Calculated properties

According to RPBE-D3//r²SCAN+rVV10, ZnEt2 adsorbed on hydroxylated monoclinic HfO2(-111), with 2.3 terminal OH and 2.3 bridging OH per nm² (coverage 0.76 per nm², intact) (remark: not checked against measurements) has an adsorption energy E$_{ads}$ (negative = exothermic) of -0.89 eV.